DFT results

Crystal & Space group & System & Theory & Remark & Result \\
\hline
Sn3SiS4Se4 & No. 10 & +0.75% isotropic strain within the (100) plane & PET-OMAD-S+D3(BJ) (machine-learned potential) & doubtful: it relaxed to a cell whose proportions differ from the given one's by over 8% & E_strain 0.998 meV per atom; avg. in-plane stress (+ = tension) 1.003 GPa \\
MgZn2O3 & No. 119 & +2% isotropic strain within the (110) plane & rigid-ion Morse (force field) & - & E_strain 1.855 meV per atom; avg. in-plane stress (+ = tension) 1.188 GPa \\
FeGe2 & I4/mcm & +1.5% shear strain between [110] and [001] & DFT-r2SCAN & doubtful & E_strain 0.562 meV per atom; shear stress component 0.789 GPa \\
Mg3MoN3 & No. 63 & +0.8% isotropic strain within the (001) plane & PET-OMAD-S (machine-learned potential) & doubtful: it relaxed to a cell whose proportions differ from the given one's by over 8% & E_strain -1.279 meV per atom; avg. in-plane stress (+ = tension) 1.809 GPa \\
HfSe3 & No. 63 & +1% biaxial strain in (010), no Poisson relaxation & r²SCAN+D3(BJ) & - & E_strain 2.013 meV per atom; avg. in-plane stress (+ = tension) 1.371 GPa \\
Sc3FeGa3Ge2 & No. 189 & +1% isotropic strain within the (10-10) plane & SevenNet-l3i5 (machine-learned potential) & - & E_strain 1.439 meV per atom; avg. in-plane stress (+ = tension) 1.334 GPa \\
Ti3VC2P2 & No. 164 & +1.2% strain applied along the [0001] axis & MACE-MPA-0 (machine-learned potential) & - & E_strain 1.232 meV per atom; uniaxial stress (tension positive) 2.756 GPa \\
Cd4Pd2GaAl & No. 187 & -1.2% isotropic strain within the (0001) plane & DFT-r2SCAN & doubtful & E_strain 3.508 meV per atom \\
IrNi5 & No. 189 & +1.5% biaxial strain in (0001), no Poisson relaxation & DFT (LDA) & - & E_strain 9.224 meV per atom; avg. in-plane stress (+ = tension) 8.603 GPa \\
WMoP2Sb2 & No. 8 & +2.4% isotropic strain within the (001) plane & MACE-MPA-0 (machine-learned potential) & - & E_strain 12.96 meV per atom; avg. in-plane stress (+ = tension) 4.765 GPa \\
CuAlTe2 & I-42d & -1.6% uniaxial strain along [100] & DFT-r2SCAN & - & E_strain 1.079 meV per atom; uniaxial stress (tension positive) -0.759 GPa \\
CaO & - & +1.2% strain applied along the [110] axis & PET-OMAD-S (machine-learned potential) & - & E_strain 1.082 meV per atom; uniaxial stress (tension positive) 2.167 GPa \\
Sn4SeS3 & No. 6 & -3.6% isotropic strain within the (010) plane & DFT-PBEsol & - & E_strain 14.99 meV per atom; avg. in-plane stress (+ = tension) -2.969 GPa \\
In3GaAs2Sb2 & No. 25 & +1% axial strain along [010] at fixed cross-section & DFT-PBEsol & - & E_strain 0.578 meV per atom; uniaxial stress (tension positive) 0.901 GPa \\
HfZrIr6B & No. 216 & +3% isotropic strain within the (001) plane & SevenNet-0 (machine-learned potential) & - & E_strain 24.77 meV per atom; avg. in-plane stress (+ = tension) 8.291 GPa \\
Ta5W2 & No. 12 & -1.5% isotropic strain within the (001) plane & EAM (force field) & - & E_strain 7.504 meV per atom; avg. in-plane stress (+ = tension) -4.629 GPa \\
BaAg2GeS3Se & No. 4 & -3% isotropic strain within the (100) plane & DFT-PBEsol & - & E_strain 8.415 meV per atom; avg. in-plane stress (+ = tension) -1.839 GPa \\
Ta2SnO6 & C2/c & +2% uniaxial strain along [010] & DFT-r2SCAN & - & E_strain 2.520 meV per atom; uniaxial stress (tension positive) 3.162 GPa \\
FePtNi4 & No. 65 & +4.5% biaxial strain in (100), no Poisson relaxation & EAM (force field) & - & E_strain 48.45 meV per atom; avg. in-plane stress (+ = tension) 13.28 GPa \\
hexagonal Laves phase Mn2Co3Ge & No. 194 & -1.5% isotropic strain within the (11-20) plane & PET-OMat-S (machine-learned potential) & - & E_strain 3.482 meV per atom; avg. in-plane stress (+ = tension) -3.095 GPa \\
Rb3ErV2O8 & No. 164 & +2.4% isotropic strain within the (11-20) plane & CHGNet 0.3.0 (machine-learned potential) & not the ground state & E_strain 4.466 meV per atom; avg. in-plane stress (+ = tension) 1.595 GPa \\
Cs2NbI6 & No. 225 & -1.2% isotropic strain within the (110) plane & DFT-r2SCAN & - & E_strain 0.956 meV per atom; avg. in-plane stress (+ = tension) -0.281 GPa \\
B6As5Sb & Pm & -3% biaxial strain in the (100) plane & PET-OMat-S (machine-learned potential) & - & E_strain 26.22 meV per atom; avg. in-plane stress (+ = tension) -9.968 GPa \\
TaTiCo6 & No. 25 & -1% isotropic strain within the (001) plane & EAM (force field) & - & E_strain 2.040 meV per atom; avg. in-plane stress (+ = tension) -2.657 GPa \\